amorphous In-Ga-Zn oxide (In:Ga:Zn = 2:1:3), O atom (bonded to 1 In and 3 Zn; 3.40 Å from the defect) at interstitial H (charge -1; as a hydroxyl; nearest metals Zn at 2.5 Å, Zn at 2.5 Å, Zn at 2.6 Å, In at 2.7 Å and In at 2.7 Å) by DFT (r2SCAN) (remark: not checked against measurements; a learned potential made the glass; metals trap two of the electrons, and in HSE06 such forms are almost never as stable as charge +1; includes a lasting rearrangement of the glass; without the cell's charged background, about 0.2 eV higher per unit of positive charge; with the core hole its sign may differ) -> initial-state O 1s core-level binding energy shift relative to the O average in the defect-free film -0.57 eV, change in the atom's initial-state O 1s binding energy on introducing the defect -0.12 eV
gas-phase reaction Ni(MeCp)(allyl) → Ni(MeCp) + allyl by r2SCAN-D4//PBE0-D3(BJ) (remark: not checked against measurements) -> BDE at 298 K 352.1 kJ mol⁻¹
wurtzite GaN (space group P63mc), Ti on Ga's site, net spin 0 μB at charge +1 and 1 μB at charge 0 by HISS (remark: such barriers missed their lab check, and real ones can be far lower) -> classical thermal barrier for electron capture from the 1D configuration-coordinate model, starting charge state +1 0.03 eV, Marcus-theory energy barrier to electron capture, initial charge +1 0.03 eV, E_b,p (classical, CC diagram, q = 0 before capture) 1.56 eV, non-radiative hole-capture barrier by Marcus theory, starting from charge state 0 1.42 eV
acetylacetone (enol) adsorbed on amorphous Al2O3 with 7.2 OH per nm², coverage 0.90 × 10¹⁴ cm⁻², molecular state by RPA@PBEsol//r2SCAN+rVV10 (remark: not checked against measurements; one small patch, and a learned potential made the glass; the surface is metastable, as it has a lower form) -> electronic adsorption energy ΔE_ads, exothermic negative -1.11 eV
wurtzite-phase AlN in which 2.08% of the anions are replaced by carbon and 2.08% by oxygen, no external stress, supercell composition Al48CN46O by r2SCAN+rVV10 -> effective number of nearest neighbors of Al 4.0, mean bond length around Al 1.890 Å, effective number of nearest neighbors of N 4.0, mean bond length around N 1.889 Å, effective number of nearest neighbors of C 4.7, mean bond length around C 1.960 Å
clean Rh(111), C atom (bonded to H and 2 C, and to Rh of the surface; one of 2 alike) of intact adsorbed thiophene, areal coverage of 1.01 per square nanometer by r2SCAN ΔSCF on r2SCAN+rVV10 geometries (remark: its lab check passed, but had no case like this; at best metastable, as a reacted form is lower) -> C 1s XPS peak position on a Fermi-referenced binding-energy scale calibrated with one measured line 284.51 eV
Si on C's site near the interface of SiO2 on 4H-SiC(1-100), 0.2 Å into the amorphous SiO2 from interface 1, at a site bonded to 1 O + 3 Si, Fermi level at the VBM of 4H-SiC, against Si and graphite by DFT (r2SCAN) (remark: one site in one model; not checked against measurements) -> formation energy, charge state +1 0.30 eV, formation energy, charge state 0 0.54 eV, formation energy, charge state -1 3.64 eV, formation energy, charge state -2 7.17 eV
InGaZnO4 (amorphous, low density, 5.24 g/cm³), O atom (neighbours Ga at 1.89 Å (which has 4 O), Zn at 1.89 Å (2 O), Zn at 1.97 Å (4 O); 3.33 Å from the defect) at an O vacancy (charge +1; the missing O was bonded to 2 In and 1 Zn; nearest metals Zn at 1.9 Å, In at 2.3 Å, In at 2.5 Å, Ga at 3.1 Å and Ga at 3.8 Å) by LAK on r2SCAN geometries (remark: a learned potential made the glass; this form is never the stable one in HSE06) -> s-channel spin population in the atom's projector augmented-wave sphere 0.006 electrons, n_p↑ − n_p↓ within the atomic PAW sphere 0.047 electrons
selenium–zirconium neutral-atom pair in isolation, lowest electronic state found, relative to the separated-atom limit by scalar-relativistic Hartree-Fock (remark: not checked against measurements) -> pair potential V(r) at r = 1.3 Å 51.62 eV, pair potential V(r) at r = 1.4 Å 34.54 eV, pair potential V(r) at r = 1.5 Å 22.71 eV, pair potential V(r) at r = 1.6 Å 14.05 eV, pair potential V(r) at r = 1.8 Å 3.883 eV, pair potential V(r) at r = 2 Å -0.762 eV
silicon (space group Fd-3m), stretched along [111] with all other stress components relaxed to a constant 2 GPa hydrostatic tension, stress and strain in excess of their hydrostatic values by DFT (r2SCAN) -> enthalpy per atom at 1% tensile strain relative to zero strain 1.2 meV per atom, enthalpy per atom at 2.5% tensile strain relative to zero strain 7.3 meV per atom, enthalpy per atom at 5% tensile strain relative to zero strain 28.1 meV per atom, enthalpy per atom at 7.5% tensile strain relative to zero strain 60.9 meV per atom, enthalpy per atom at 10% tensile strain relative to zero strain 103.8 meV per atom, enthalpy per atom at 12.5% tensile strain relative to zero strain 154.8 meV per atom
monoclinic hafnium oxide (space group P21/c), point defect Mo_i, charge +2, spin 1, about Ci symmetry, nucleus: Hf with 7 O at 2.03 to 2.23 Å, 3.83 Å from the atom with the most spin, mean of 2 alike by r2SCAN on HSE06 geometries (remark: hardly checked against measurements for such a metal; the ground state is unsure; the isotropic part lacks core polarization) -> isotropic hyperfine coupling constant of ¹⁷⁷Hf 6.33 MHz, axial part (A∥ − A_iso)/2 of the ¹⁷⁷Hf hyperfine tensor 0.38 MHz
amorphous In-Ga-Zn oxide (In:Ga:Zn = 1:1:2), O atom (bonded to 1 Ga and 3 Zn; 3.43 Å from the defect) at an O vacancy (charge 0; the missing O was bonded to 1 In, 1 Ga and 2 Zn; nearest metals Ga at 1.7 Å, Zn at 1.7 Å, In at 1.8 Å, Zn at 2.3 Å and In at 3.4 Å) by HSE06 on r2SCAN geometries (remark: such values missed their lab check; a learned potential made the glass; the sign means little, as η is near 1) -> ¹⁷O quadrupole coupling C_Q (eQV_zz/h) 1.61 MHz